DFT results

With TPSS, we obtain for rhombohedral Cr3Mo3Ge2 [R32] (remark: doubtful: it includes the strain energy of another functional's geometry) an energy of mixing from Cr3Ge and Mo3Ge in the Pm-3n structure of 41.96 meV/atom.